First-principles data

DFT-r2SCAN predicts that ErNiSi<sub>3</sub> (Cmmm) (remark: 4f levels left out) has a theoretical bandgap of 0.00 eV.
r2SCAN+rVV10 gives ZrTeS (P-3m1) a theoretical bandgap of 0.00 eV.
DFT-HSE06 gives MnBO<sub>3</sub> (C2/c) a theoretical bandgap of 2.58 eV.
DFT-HSE06 predicts that KCuTe<sub>3</sub> (C2/c) (non-spin-polarized) has a theoretical bandgap of 0.82 eV.
PBE0 predicts that CuMg<sub>8</sub>Al<sub>15</sub>O<sub>32</sub> (R-3m) has a theoretical bandgap of 4.07 eV.
DFT-HSE06 predicts that BaCa<sub>17</sub>Ga<sub>18</sub>Se<sub>18</sub>S<sub>27</sub> (P3m1) has a theoretical bandgap of 1.81 eV.
DFT-HSE06 gives K<sub>2</sub>CoO<sub>2</sub> (P2<sub>1</sub>/c) a theoretical bandgap of 3.64 eV.
DFT-HSE06 gives Ca<sub>5</sub>Ga<sub>6</sub>O<sub>14</sub> (Cmc2<sub>1</sub>) a theoretical bandgap of 4.91 eV.
DFT-HSE06 predicts that Sr<sub>2</sub>CdAs<sub>2</sub> (Cmc2<sub>1</sub>) has a theoretical bandgap of 1.28 eV.
DD-r2SCANH with spin-orbit coupling predicts that Ba5Sb2O2 (Cc) has a theoretical bandgap of 1.79 eV.
DFT-HSE06 gives CsLuCdTe<sub>3</sub> (Cmcm) a theoretical bandgap of 2.27 eV.
DFT-HSE06 gives TlCu<sub>3</sub>S<sub>3</sub> (Pm-3n) a theoretical bandgap of 0.00 eV.
DFT-HSE06 predicts that CaHf(BO<sub>3</sub>)<sub>2</sub> (R-3) has a theoretical bandgap of 6.97 eV.
DFT-HSE06 predicts that Th3AsN3 (R3m) has a theoretical bandgap of 1.53 eV.
HSEsol predicts that Bi<sub>8</sub>MoAs<sub>7</sub>S<sub>24</sub> (P1) has a theoretical bandgap of 1.51 eV.
r2SCAN0 gives Y8TcSi7O28 (Cm) a theoretical bandgap of 3.59 eV.
DFT-HSE06 gives Tl<sub>2</sub>Zn<sub>3</sub>F<sub>8</sub> (R-3m) a theoretical bandgap of 4.91 eV.
DFT-r2SCAN gives Ti<sub>2</sub>PdAl<sub>3</sub> (P6<sub>3</sub>/mmc) a theoretical bandgap of 0.00 eV.
DFT-HSE06 gives BaAs<sub>2</sub> (Pc) a theoretical bandgap of 0.82 eV.
In the lab, Zn3InGaO6 (amorphous) shows an optical gap of 2.95 eV (298 K, nominal target composition, film Zn content differs, Tauc plot). DFT-HSE06 gives Zn<sub>3</sub>InGaO<sub>6</sub> (R3m) a theoretical bandgap of 2.80 eV.
DFT-HSE06 gives ZnSc3N2 (P63/mmc) a theoretical bandgap of 0.00 eV.
DFT-HSE06 gives ordered Zr<sub>0.75</sub>Ti<sub>0.25</sub>O<sub>2</sub> (I-42m) a theoretical bandgap of 5.13 eV.
r2SCAN+rVV10 gives Pr<sub>4</sub>PdHg (F-43m) (remark: 4f levels left out) a theoretical bandgap of 0.00 eV.
DD-RSH-CAM gives Sm<sub>3</sub>InS<sub>6</sub> (Pnnm) (remark: 4f levels left out) a theoretical bandgap of 1.93 eV.